{"compound": "ordered Hf₀.₅Zr₀.₅O₂", "space_group": "No. 7", "system": "Mn_Hf center, polar orthorhombic phase, Hf and Zr in alternate (001) planes, charge +1, spin 2, about C1 symmetry, nucleus: O with 1 Mn at 1.97 Å, 1 Zr at 2.41 Å and 1 Hf at 2.51 Å, 1.97 Å from the atom with the most spin", "method": "r2SCAN on HSE06 geometries", "remark": "a state with opposed spins is lower; the ground state is unsure", "quadrupole coupling eQVzz/h of ¹⁷O [MHz]": -10.5, "net spin on the atom (in its Voronoi cell) [electrons]": 0.739}
{"compound": "IrAl", "space_group": "No. 221", "system": "O at a vacancy of Ir near Ir on Al's site", "method": "PBEsol", "remark": "not checked against measurements; may not be converged with the cell's size", "formation energy relative to that of interstitial O next to a vacancy of Al [eV]": -0.74}
{"compound": "GaN(0001) after 3.8 HCl per nm² adsorb on a surface having three Ga–NH₂ and one Ga–NH₃ per four top-layer Ga atoms", "system": "removal of one surface atom as GaCl3(g), periodic surface cell, 1.05 nm² in area", "method": "RPBE//r2SCAN+rVV10", "remark": "not checked against measurements; a rebuilt layer, which a real surface needn't reach; an upper bound; the polar slab has an unscreened field", "removal energy (at the easiest site found, with any ligands taken from the surface) [eV]": 1.72}
{"compound": "Be-Zr co-doped wurtzite GaN with 16.7% Be and 16.7% Zr on the cation sites", "system": "zero stress, single Ga₃₂Be₈Zr₈N₄₈ SQS, homogeneous polarization switching via the nonpolar h-BN-like phase", "method": "r2SCAN", "remark": "not checked against measurements", "switching barrier [meV per formula unit]": 294.0, "energy of the reversed state relative to the start, with the dopants left in place [meV per formula unit]": -0.8, "spontaneous polarization (half the charge switched along c) [μC/cm²]": 123.1}
{"compound": "diamond cubic Si", "system": "Niᵢ-In_Si pair, charge 0, spin 1/2, about Cs symmetry, nucleus: Si with 4 Si at 2.34 to 2.36 Å, 4.51 Å from the atom with the most spin, mean of 2 alike", "method": "HSE06", "remark": "rough, as it's sensitive to the k-mesh; the isotropic part lacks core polarization", "isotropic ²⁹Si hyperfine coupling a [MHz]": -6.59, "axial ²⁹Si hyperfine coupling b (A∥ = a + 2b) [MHz]": -1.82}
{"compound": "surface-hydroxylated bixbyite-structured Y₂O₃(111) bearing 3.1 bridge-bonded OH per nm²", "system": "surface Y atom (bonded to 6 O, and to O of the adsorbate; 1.5 Å below the adsorbate-free surface's top heavy atom; one of 2 alike) beside reacted HCOOH (split into CHO2 (on Y) and H (on O)), θ = 0.52 nm⁻²", "method": "HSE06 ΔSCF on r2SCAN+rVV10 geometries", "remark": "its lab check passed, but had no case like this; its calibration, in a metal, may not carry over; other products may be lower; less sure for a transition metal in a compound", "core-level Y 3d5/2 binding energy (from the vacuum level of the adsorbate-free surface, calibrated to one measured line) [eV]": 160.56}
{"compound": "wurtzite AlN", "space_group": "P63mc", "system": "vacancy of Al next to a vacancy of N, net spin 1 μB at charge +1 and 0 μB at charge 0, in a metastable form at charge 0", "method": "HSE06", "transition level above valence band (+1/0) [eV]": 1.72, "transition level below conduction band (+1/0) [eV]": 3.88}
{"compound": "Cd-doped InAlP₂ (P-4m2, 3.12% of In sites substituted, 3.4×10²⁰ cm⁻³)", "system": "periodically doped ordered alloy, neutral dopants in the -42m-symmetric configuration, cell held at the pristine r2SCAN size and shape", "method": "r2SCAN", "remark": "not checked against measurements", "mean nearest-neighbor distance of Cd [Å]": 2.544, "displacement of Cd from the lattice site [Å]": 0.00, "mean nearest-neighbor distance of the replaced atom in the undoped host [Å]": 2.538}
{"compound": "gaseous C3F3", "system": "name: trifluoropropargyl radical", "method": "G0W0@ωB97X-D3(BJ)//ωB97X-D3(BJ)", "remark": "not checked against measurements", "binding energy of occupied level 1 (counted from the highest, with levels of like energy grouped) [eV]": 9.4, "binding energy of occupied level 2 (counted from the highest, with levels of like energy grouped) [eV]": 11.5, "binding energy of occupied level 3 (counted from the highest, with levels of like energy grouped) [eV]": 12.5, "binding energy of occupied level 4 (counted from the highest, with levels of like energy grouped) [eV]": 16.3, "binding energy of occupied level 5 (counted from the highest, with levels of like energy grouped) [eV]": 16.8, "binding energy of occupied level 6 (counted from the highest, with levels of like energy grouped) [eV]": 17.6}
{"compound": "bilayer of GaSe-type Ga2SeTe (Te-Ga-Ga-Se from the bottom) on SnSe2 sliding from AbC AccA to AbC BaaB stacking", "system": "registry given bottom first, anions in caps, strained to a shared lattice constant a", "method": "HSE06-D3(BJ) on r2SCAN+rVV10 geometries", "remark": "not checked against measurements", "change in the electrostatic potential step (vacuum above minus below) [mV]": -78.6, "switchable 2D polarization (half the magnitude of the change in the vertical dipole per area) [pC/m]": 0.348}
{"compound": "normal spinel MgAl₂O₄", "system": "Ru_Al center", "method": "DD-RSH-CAM", "distance from the Ru atom to its nearest neighbour, O (charge -1) [Å]": 2.10, "displacement of the Ru atom from the lattice site (charge -1) [Å]": 0.00, "distance from the Ru atom to its nearest neighbour, O (charge -2) [Å]": 2.16, "displacement of the Ru atom from the lattice site (charge -2) [Å]": 0.00}
{"compound": "Ti in place of one Ta atom 0.6 Å below the N-terminated ε-TaN(10-11) surface", "method": "rev-vdW-DF2", "height of Ti above the clean surface's top atoms [Å]": -0.60, "displacement of Ti from the lattice site [Å]": 0.06, "distance from Ti to the nearest N [Å]": 1.95, "distance from Ti to the nearest Ta [Å]": 2.79, "Bader charge of Ti [e]": 1.54, "largest displacement of a host atom [Å]": 0.06}
{"compound": "monoclinic HfO2", "space_group": "P21/c", "system": "Si on Hf's site next to a vacancy of O, on the O site with 3 Hf neighbours at a mean 2.08 Å, net spin 0 μB at charge -2 and 1 μB at charge -3, in a metastable form at charge -2", "method": "DD-r2SCAN", "remark": "it has rearranged away from the named sites; a lower electronic state was found; one charge is never the lowest (negative U); from an extrapolated curve; such values missed their lab check", "relaxation energy (charge -3, from the geometry of charge -2) [eV]": 1.67, "Huang Rhys factor (charge -3, from the geometry of charge -2)": 46}
{"compound": "hydrogen-terminated germanium (111) with one Ge-H bond per top-layer atom", "system": "etch step (*Ge)SiF3 + H2O(g) → *GeH + SiF3(OH)(g) (H2O breaking the last Si-Ge back bond), simulation box with 1.25 nm² in-plane area", "method": "HSE06-D3(BJ)//r2SCAN+rVV10", "remark": "not checked against measurements", "adsorption energy before reaction (negative if bound) [eV]": -0.17, "reaction energy (from the separated reactants to the separated products) [eV]": -0.56, "reaction energy (from the separated reactants to the adsorbed products, before desorption) [eV]": -0.85, "desorption energy of the gaseous product [eV]": 0.28}
{"compound": "one Nb atom filling a monovacancy 2.1 Å beneath the Ru(0001) surface", "method": "RPBE on rescaled rev-vdW-DF2 geometries", "remark": "the same calculation in rev-vdW-DF2 missed its lab check on pure metals", "substitution energy (Nb taken from solid Nb, Ru returned to solid Ru) [eV]": -0.97, "segregation energy (from the like site 4.2 Å deep, negative if this site is favored) [eV]": -0.48}
{"compound": "reaction [Sr(HSO₄)(H₂O)₇]⁺(aq) ⇌ [Sr(SO₄)(H₂O)₇](aq) + H⁺(aq)", "system": "ligand, in any protonation state: sulfate", "method": "ωB97M-V/SMD//B3LYP-D4 with no outer waters and a literature proton hydration energy", "remark": "this method missed its lab check; the method's mean absolute error on like measurements is 4.1 log units", "pKa at 25 °C": 0.3, "standard Gibbs energy of reaction at 25 °C [kJ/mol]": 1.9}
{"compound": "Ta₂N", "space_group": "No. 164", "system": "freestanding nanowire (growth direction [21̄1̄0], diameter 1.08 nm), wire stoichiometry Ta₁₄N₇, 21 atoms in the 1D unit cell", "method": "r2SCAN", "remark": "not checked against measurements; magnetic here, unlike the bulk, perhaps spuriously", "excess energy over the bulk crystal (0 K) [eV/atom]": 0.912, "excess energy per nominal surface area (0 K) [J/m²]": 2.95}
{"compound": "In-Ga-Zn oxide (amorphous, 3:1:2 metal atomic ratio)", "system": "O atom (bonded to 3 In; to 3 In and 1 Zn without the defect; 2.70 Å from the defect) at an O vacancy holding two H (charge +2; as one H on metal and a hydroxyl; the missing O was bonded to 4 In; nearest metals In at 2.1 Å, In at 2.3 Å, In at 2.3 Å, In at 2.6 Å and Ga at 3.5 Å)", "method": "LAK on r2SCAN geometries", "remark": "such values missed their lab check; a learned potential made the glass", "quadrupole coupling C_Q of ¹⁷O [MHz]": 3.55}
{"compound": "single Al adatom on monolayer h-BN under 3% of biaxial tension", "method": "rev-vdW-DF2", "remark": "the same calculation in r2SCAN+rVV10 missed its lab check on metal adatoms", "adsorption energy from the free atom (negative if bound) [eV]": -0.386}
{"compound": "interstitial O atom in the vicinity of the a-Al₂O₃/a-InGa₃Zn₂O₈ interface", "system": "depth 2.2 Å in a-InGa₃Zn₂O₈ from interface 1, q = +2: 1 Al, 1 In and 1 Zn neighbours, q = -2: 2 Al, 1 Ga and 1 Zn neighbours", "method": "HSE06", "remark": "one site in one model; shallow levels aren't counted; includes a wider rearrangement of the stack; the defect moves or rebonds away from this site; its depth differs with its charge", "stable charge with the Fermi level at the VBM of amorphous InGa3Zn2O8 [e]": 2, "stable charge with the Fermi level at the CBM of amorphous InGa3Zn2O8 [e]": -2}
{"compound": "ZrO₂ in the polar orthorhombic Pca2_1 structure with La replacing 3.12% and Sc replacing 3.12% of the cations, charge-balanced by vacancies on 1.56% of the O sites", "system": "fully relaxed Zr₃₀LaScO₆₃ supercell, one special quasi-random structure", "method": "LDA", "remark": "not checked against measurements", "lattice constant a [Å]": 5.219, "lattice constant b [Å]": 5.022, "lattice constant c [Å]": 5.052}
{"compound": "wurtzite ZnO", "space_group": "No. 186", "system": "Sb_Zn center, q = +2, 1 unpaired spin, defect density 1e20 cm⁻³, without phonon-carrier scattering", "method": "PBEsol (partly with r2SCAN force constants) + T-matrix and Boltzmann transport", "remark": "the same calculation in r2SCAN missed its lab check on dopants that give free carriers; the defect's scattering is probably a little low; leaves out scattering by the defect's spin or reorientation; the longest shear waves are probably too slow", "mean phonon-defect scattering rate from the force-constant change alone (0.5 THz) [ns⁻¹]": 0.72, "mean phonon-defect scattering rate from the force-constant change alone (1 THz) [ns⁻¹]": 11}
{"compound": "substitutional carbon (C_O) with additional fluorine near the a-Al₂O₃/a-InGaZnO₄ heterointerface", "system": "in the amorphous InGaZnO₄, 6.3 Å away from interface 2", "method": "r2SCAN", "remark": "one site in one model; one charge is only metastable; the glass itself may hold the carrier; includes a wider rearrangement of the stack; its depth differs with its charge; the same calculation in HSE06 missed its lab check", "transition level above valence band of amorphous InGaZnO4 (+5/+4) [eV]": 1.86}
{"compound": "Al₃Sc", "space_group": "No. 221", "system": "Be_Al center", "method": "optB86b-vdW on r2SCAN geometries", "remark": "not checked against measurements", "solution energy (against bulk Be and bulk Al) [eV]": 0.69}